Computed values

## SrThV2O8 [I-4m2]
DFT-r2SCAN results
dNN(V–O): 1.71 Å
dNN(Th–O): 2.41 Å
dNN(Sr–O): 2.48 Å

## Sr2Au3In4Ga [P-4m2]
DFT-r2SCAN results
dNN(Au–In): 2.70 Å
dNN(In–Ga): 2.77 Å
dNN(Sr–In): 3.54 Å

## Na3PaNb2N6 [C2/m]
DFT-r2SCAN results
dNN(Nb–N): 2.08 Å
dNN(Pa–N): 2.24 Å
dNN(Na–N): 2.44 Å

## ScNi3 [P63/mmc]
DFT-r2SCAN results
shortest Ni–Ni distance: 2.45 Å
dNN(Sc–Ni): 2.64 Å